Calculated properties

compound & symmetry & system & theory & remark & result \\
\hline
diamond cubic Si & Fd-3m & interstitial Ge, net spin 1 μB at charge +1 and 0 μB at charge 0, in a metastable form at charge +1 & DD-r2SCAN & one charge is never the lowest (negative U); such values missed their lab check & vertical emission energy for radiative capture of an electron by the defect in charge state +1 0.49 eV; vertical photoionization energy for electron emission from charge state 0 1.08 eV; vertical emission energy for recombination of a valence band hole with the defect in charge state 0 0.07 eV; vertical optical transition energy for hole ionization at q = +1 0.66 eV \\
gas-phase dissociative electron attachment e⁻ + GaMe2(OAc) → GaMe(OAc)⁻ + CH3 & - & - & B2GP-PLYP-D3(BJ)//ωB97X-D3(BJ) & not checked against measurements & thermodynamic energy threshold E_thr at 0 K 1.84 eV \\
α-cristobalite SiO₂(101) slab with single (Q3) silanols at a coverage of 4.9 nm⁻² & - & C atom (in C4H9AlO; bonded to 3 H and C; one of 2 alike) of the adsorbed product of the step O-AlMe(OiPr)* + H → O-AlMe(OCMe2)* + H2 (earlier: AlMe2(OiPr) monomer binds at O-H and loses Me as CH4), coverage 0.61 per nm² & r2SCAN+rVV10 & the product may have lower forms & shortest C-H bond distance 1.09 Å; longest C–H bond 1.10 Å; length of the C–C bond 1.49 Å; perpendicular height above the outermost heavy atom of the adsorbate-free substrate 1.4 Å \\
Sc3NiC4 & Immm & r2SCAN structure, axes a < b < c & HSE06 + Boltzmann transport with a constant relaxation time & the same calculation in r2SCAN missed its lab check on Hall coefficients for a constant mean free path; the mean Hall coefficient's sign depends on the scattering that is assumed; so anisotropic that a polycrystal's value can lie far from the mean & 295 K ordinary Hall coeff. (low field, B along a, − for electrons, + for holes) 34.7 ×10⁻¹⁰ m³/C; ordinary Hall coefficient R0 at 295 K in a weak field parallel to b (negative for electron-like carriers) 3.27 ×10⁻¹⁰ m³/C; weak-field ordinary Hall constant at 295 K for a c-axis field (positive if hole-like) 7.28 ×10⁻¹⁰ m³/C; low-field ordinary Hall constant at 295 K, averaged over field directions (positive if hole-like) 15.1 ×10⁻¹⁰ m³/C \\
the aqueous cleavage of the Si-N bond of SiF3-NHSiH3 (a cluster model of silicon nitride) by water (helped by F⁻) & - & 3 further explicit waters, etchant at 1 mol/L, associative path & r2SCAN-D4/SMD//B3LYP-D4 & this method missed its lab check & Gibbs free energy change from the separated reactants to the product complex at 25 °C -45.6 kJ mol⁻¹ \\
baddeleyite-type hafnium oxide & - & iridium-for-hafnium substitution, net spin 0 μB at charge -1 and 1 μB at charge -2 & HISS & one charge is never the lowest (negative U) & mass-weighted displacement ΔQ between charge states -1 and -2 14.48 amu^½ Å; maximum ionic displacement between the -1 and -2 charge states 0.97 Å \\
gas-phase reaction Hf(CH3O)(MeCp)2(CH3) + HOSiH2OSiH2OH → Hf(OSiH2OSiH2OH)(CH3O)(MeCp)2 + CH4 & - & second reactant: a molecular model of a pair of neighbouring silanols; surface modeled: silica & PBE0-D3(BJ)//ωB97X-D3(BJ) & not checked against measurements & ΔrH(298 K) -211.4 kJ mol⁻¹ \\
NiSi & Pnma & free-standing 1.26 nm diameter [001] nanowire, 58 atoms per repeat, as Ni29Si29 & DFT-r2SCAN & partly reconstructed from the ideal cut & average change in bond distances from the unrelaxed bulk cut to the optimized geometry -0.3 %; maximum wire width measured from nucleus to nucleus 11.8 Å \\